{"compound": "Zr₄InSbN₂", "space_group": "P6̄m2, #187", "method": "r2SCAN meta-GGA", "formation energy [eV per atom]": -1.21}
{"compound": "Cu₂HgGeTe₂Se₂", "space_group": "Fmm2, #42", "method": "r2SCAN+rVV10", "formation energy [eV per atom]": -0.19}